Computed values

Formula  Space group  Case  Functional  Remark  Result
AlNaS3SeZn2  #8  -  DFT-PBEsol  -  mean electronic relative permittivity 5.361; long-wavelength refractive index (mean over directions) 2.315
CsSbSn  #186  -  DFT-PBEsol  -  elastic constant C13 14.12 GPa; elastic constant C33 37.14 GPa; elastic constant C44 15.37 GPa; Poisson's ratio (Hill average) 0.264; longitudinal speed of sound in a polycrystal 2.795 km/s; transverse speed of sound in a polycrystal 1.583 km/s
In3Sc12Zr  #123  substitutional zinc on the indium site (site 2 of 2), sublattice concentration 1/6  DFT-HSE06  -  substitution energy 0.93 eV
F6LaNaRb2  #87  (100) face, film thickness 12.7 Å  DFT-PBEsol  -  mean distance to the nearest neighbour 2.339 Å; distance between the film's outermost nuclei 12.72 Å; shortest distance between two atoms 2.173 Å
CrIrTi2  #123  neutral titanium-on-iridium antisite, supercell of 32 atoms  DFT-r2SCAN  -  mean outward shift of the defect site's first shell of neighbours 0.032 Å; largest shift of a host atom 0.092 Å
Li3MnPt4Sn4  P-43m  -  SevenNet-l3i5 (machine-learned potential)  not the ground state  transverse speed of sound in a polycrystal 1.334 km/s; elastic Debye temperature 165.9 K
BeOsSi  #107  -  DFT-r2SCAN  -  energy of formation -0.52 eV per atom
AlCrGaInO6  #146  -  DFT-r2SCAN  -  volume 10.0 Å³ per atom